Computed values

PBEsol on r²SCAN+rVV10 geometries gives a short-circuited Mo(110)/wurtzite Al0.67Sc0.33N(0001)/Mo(110) capacitor (8 cation planes thick, ordered alloy with zigzag chains of the rarer cation, bcc Mo strained to fit the film, abrupt single-domain model, with Al in place of all the outermost cations at its top interface) (remark: not checked against measurements; such voltages were far off in lab checks, mostly with the wrong sign) a built-in voltage Vbi (top minus bottom electron barrier, D = 0) of -0.03 V.
PBEsol on r²SCAN+rVV10 geometries predicts that ferroelectric orthorhombic (Pca2_1) Hf0.5Zr0.5O2(111) sandwiched between short-circuited Pt(111) electrodes (6 cation planes thick, ordered alloy, fcc Pt strained to fit the film, abrupt single-domain model, polarization counted from cubic fluorite, with 1/2 O removed and 1/2 N added for each outermost cation at its top interface) (remark: not checked against measurements; an electrode reconstructed; such voltages were far off in lab checks, mostly with the wrong sign) has a built-in voltage Vbi (top minus bottom electron barrier, D = 0) of -0.20 V.
r²SCAN+rVV10 predicts that a ferroelectric o-phase (Pca21) Hf0.5Zr0.5O2 (001) layer between two grounded Ti-terminated TiN (111) contacts (8 cation planes thick, ordered alloy, rock-salt TiN strained to fit the film, abrupt single-domain model, polarization counted from cubic fluorite, with 1/2 O added and 1/2 H added for each outermost cation at its top interface) (remark: not checked against measurements; such voltages were far off in lab checks, mostly with the wrong sign) has a built-in voltage Vbi (top minus bottom electron barrier, D = 0) of 0.25 V.
RPBE on r²SCAN+rVV10 geometries gives a shorted capacitor of polar (Pca21) Hf0.5Zr0.5O2 (001) between W(110) electrodes (8 cation planes thick, ordered alloy, bcc W strained to fit the film, abrupt single-domain model, polarization counted from cubic fluorite, with 1 O added for each outermost cation at its top interface) (remark: not checked against measurements; such voltages were far off in lab checks, mostly with the wrong sign) a built-in voltage Vbi (top minus bottom electron barrier, D = 0) of -0.05 V.
PBEsol on r²SCAN+rVV10 geometries gives a hexagonal wurtzite Al0.67Sc0.33N(0001) slab between the Ti-terminated (111) surfaces of two TiN electrodes shorted together (8 cation planes thick, ordered alloy with zigzag chains of the rarer cation, rock-salt TiN strained to fit the film, single domain, with Mg in place of all the outermost cations at its top interface) (remark: not checked against measurements; the electrode is strained by up to 5.6%; an interface reacted; such voltages were far off in lab checks, mostly with the wrong sign) a built-in voltage Vbi (top minus bottom electron barrier, D = 0) of 0.22 V.
TASK on r²SCAN+rVV10 geometries gives a short-circuited Pt(111)/wurtzite Al0.67Sc0.33N(0001)/Pt(111) capacitor (8 cation planes thick, ordered alloy with zigzag chains of the rarer cation, fcc Pt strained to fit the film, abrupt single-domain model, with Sc in place of all the outermost cations at its top interface) (remark: not checked against measurements; such voltages were far off in lab checks, mostly with the wrong sign) a built-in voltage Vbi (top minus bottom electron barrier, D = 0) of 0.64 V.
LDA on r²SCAN+rVV10 geometries predicts that a shorted capacitor of polar (Pca21) Hf0.5Zr0.5O2 (001) on Ti-ended TiN(111) and under W(110) (8 cation planes thick, ordered alloy, rock-salt TiN and bcc W strained to fit the film, abrupt single-domain model, polarization counted from cubic fluorite) (remark: not checked against measurements; such voltages were far off in lab checks, mostly with the wrong sign) has a built-in voltage Vbi (top minus bottom electron barrier, D = 0) of 0.84 V.